Simulation summary

According to r2SCAN+rVV10, a neutral Br vacancy in Cs2AgBr3 in Pnma has a change of the net moment by a vacancy of 1 μB.

At the r2SCAN+U level, a neutral molybdenum vacancy in triclinic Er8WMo7O24 in #2 (remark: 4f moments left out) shows a change of the net moment by a vacancy of 4 μB.

According to r2SCAN, a neutral Al vacancy in TaNi13Pd2Al4 in P4/m has a change of the net moment by a vacancy of 2.16 μB.

According to r2SCAN+rVV10, a neutral bismuth vacancy in tetragonal SrPb2Bi in #123 has a change of the net moment by a vacancy of 0.00 μB.

According to r2SCAN, a neutral palladium vacancy in rhombohedral Sr6LaPd17 in #160 has a change of the net moment by a vacancy of 0.00 μB.

At the r2SCAN level, a neutral carbon vacancy in monoclinic Hf2VCrC3 in #8 shows a change of the net moment by a vacancy of 1.44 μB.

According to r2SCAN, a neutral nickel vacancy in hexagonal LaNi2Pt3 in #191 has a change of the net moment by a vacancy of 1.61 μB.

According to r2SCAN, a neutral oxygen vacancy in orthorhombic K2Mo3O10 in #62 has a change of the net moment by a vacancy of 2 μB.

At the r2SCAN level, a neutral Ba vacancy in BaAuSi in P63/mmc shows a change of the net moment by a vacancy of 0.00 μB.

According to r2SCAN, a neutral oxygen vacancy in tetragonal MgV2O4 in #141 has a change of the net moment by a vacancy of 0.00 μB.

At the r2SCAN+rVV10 level, a neutral O vacancy in Ba2BiAlO6 in Fm-3m shows a change of the net moment by a vacancy of 0.00 μB.

According to HSE06+D3, a neutral sulfur vacancy in trigonal Lu2Sn2S5 in #164 has a change of the net moment by a vacancy of 0.00 μB.

According to r2SCAN, a neutral nitrogen vacancy in tetragonal Ni13Pd4Zn2In5N4 in #123 has a change of the net moment by a vacancy of 0.00 μB.

At the r2SCAN+rVV10 level, a neutral Te vacancy in LiSr4BiTe3 in Pmmn shows a change of the net moment by a vacancy of 0.00 μB.

According to r2SCAN, a neutral iron vacancy in orthorhombic FePd5 in #65 has a change of the net moment by a vacancy of -3.24 μB.

At the r2SCAN level, a neutral N vacancy in CaZr20Nb6N27 in C2/m shows a change of the net moment by a vacancy of 0.00 μB.

At the r2SCAN level, a neutral silicon vacancy in trigonal GeSi7C8 in #156 shows a change of the net moment by a vacancy of 0.00 μB.

According to r2SCAN+U, a neutral oxygen vacancy in tetragonal NaCaMg4Cr4Si5O20(AsO4) in #120 has a change of the net moment by a vacancy of 0.00 μB.

At the r2SCAN+U level, a neutral O vacancy in WAs2O7 in P1 shows a change of the net moment by a vacancy of 0.00 μB.

According to r2SCAN, a neutral iron vacancy in cubic Fe4AlSi3 in #229 has a change of the net moment by a vacancy of 0.00 μB.

According to r2SCAN, a neutral copper vacancy in orthorhombic Na2BaCuGaSi3 in #31 has a change of the net moment by a vacancy of 0.00 μB.

According to r2SCAN, a neutral nitrogen vacancy in trigonal Li18Zr9AsN17 in #156 has a change of the net moment by a vacancy of 0.00 μB.

At the r2SCAN level, a neutral oxygen vacancy in monoclinic TaAsO5 in #5 shows a change of the net moment by a vacancy of 0.00 μB.

According to r2SCANh, a neutral oxygen vacancy in tetragonal LiAlGeO4 in #91 has a change of the net moment by a vacancy of 0.00 μB.

According to r2SCAN, a neutral O vacancy in Ag4Ru4O13 in F-43m has a change of the net moment by a vacancy of 2 μB.

According to r2SCAN, a neutral indium vacancy in triclinic Zr10Ni4Pt6In6Sb3Te in #1 has a change of the net moment by a vacancy of 0.00 μB.

At the r2SCAN+rVV10 level, a neutral tellurium vacancy in tetragonal TlPr4Te3 in #139 (remark: 4f moments left out) shows a change of the net moment by a vacancy of 0.00 μB.

At the r2SCAN level, a neutral O vacancy in CuScW2O8 in C2/c shows a change of the net moment by a vacancy of 0.00 μB.

According to r2SCAN, a neutral oxygen vacancy in triclinic Sr13Nd3Al8Ta8O48 in #1 (remark: 4f moments left out) has a change of the net moment by a vacancy of 3.02 μB.

According to r2SCAN, a neutral nitrogen vacancy in monoclinic Li32ScHf15N31 in #8 has a change of the net moment by a vacancy of 1 μB.

At the r2SCAN level, a neutral oxygen vacancy in triclinic Cs4BeGa3Ti3O12(AsO4) in #1 shows a change of the net moment by a vacancy of 0.00 μB.

According to r2SCAN+rVV10, a neutral selenium vacancy in tetragonal ZnAl2Se4 in #82 has a change of the net moment by a vacancy of 0.00 μB.